Simulation summary

At the r2SCAN shifted to the HSE06 gap + spin-orbit coupling level, bismuth magnesium titanate (Bi2MgTiO6) [P2_1/c, #14] shows a refractive index along the b axis at 589 nm of 2.66, a refractive index along c* at a wavelength of 589 nm of 2.69 and a real part of the refractive index for E ∥ a at 589 nm of 2.74.
At the r2SCAN shifted to the HSE06 gap level, AgAl3As2Se2 [P-4m2, #115] shows a n⊥c (λ = 589 nm) of 2.88 and an index of refraction for c-polarized light (589 nm) of 2.86.
According to r2SCAN+rVV10 shifted to the HSE06 gap, AuSbSe [Pc, #7] has a 589 nm refractive index along an indicatrix axis inclined at 5° to a of 3.70, a refractive index along the b axis at 589 nm of 5.07 and a refractive index at 589 nm nearly normal to the ab plane of 5.53.
At the r2SCAN shifted to the HSE06 gap level, lead niobate (PbNb2O6) [R3, #146] shows a n⊥c (λ = 589 nm) of 2.33 and an index of refraction for c-polarized light (589 nm) of 2.40. As measured, PbNb2O6 (changbaiite, R3m) has a refractive index of 2.485 (at 589 nm, in the basal plane) and a refractive index of 2.476 (at 589 nm, along c).
At the r2SCAN+rVV10 shifted to the HSE06 gap level, C6H12BO4N2Br [P1, #1] shows a refractive index n at 34° from [010] (λ = 589 nm) of 1.55, a 589 nm refractive index along an indicatrix axis inclined at 35° to a of 1.57 and a RI at 589 nm (50° from the c axis) of 1.69.
At the r2SCAN shifted to the HSE06 gap level, Pr5As2O10Cl [C2/m, #12] shows a RI at 589 nm (7° from the c axis) of 1.99, a refractive index along the b axis at 589 nm of 2.04 and a refractive index nearly perpendicular to (100) at a wavelength of 589 nm of 2.07.
At the r2SCAN shifted to the HSE06 gap level, BaF3 [P2_1/m, #11] shows a refractive index along the b axis at 589 nm of 1.53, a RI at 589 nm (31° from the c axis) of 1.54 and a 589 nm refractive index along an indicatrix axis inclined at 36° to a of 2.22.
According to r2SCAN+rVV10 shifted to the HSE06 gap, Tl2UGeS4 [P2/m, #10] has a refractive index at 589 nm nearly normal to the ab plane of 3.13, a 589 nm refractive index along an indicatrix axis inclined at 7° to a of 3.21 and a refractive index along the b axis at 589 nm of 3.43.